DFT results

At the DFT (r2SCAN) level, LaAg4Zn8 (I4/mmm, No. 139) shows a wavelength at the reflectance minimum of 390 nm and a reflectance at the dip of 49 %.

According to DFT (r2SCAN), Ta2NbW3Mo6 (Immm) has a wavelength at the reflectance minimum of 540 nm and a reflectance at the dip of 52 %.

According to DFT (r2SCAN), Pt3Se4 (Fd-3m, No. 227) has a wavelength at the reflectance minimum of 390 nm and a reflectance at the dip of 33 %.

According to DFT (r2SCAN), YScPdZn (F-43m, No. 216) has a wavelength at the reflectance minimum of 420 nm and a reflectance at the dip of 21 %.

At the DFT (r2SCAN) level, Ca2PtSn3 (Fmmm, No. 69) shows a wavelength at the reflectance minimum of 420 nm and a reflectance at the dip of 42 %.

According to DFT (r2SCAN), YbPtAl (Pnma) has a wavelength at the reflectance minimum of 520 nm and a reflectance at the dip of 48 %.

At the DFT (r2SCAN) level, SrPd3Si (P4/nmm, No. 129) shows a wavelength at the reflectance minimum of 440 nm and a reflectance at the dip of 46 %.

According to DFT (r2SCAN), YFe3Si2 (P6/mmm, No. 191) has a wavelength at the reflectance minimum of 510 nm and a reflectance at the dip of 46 %.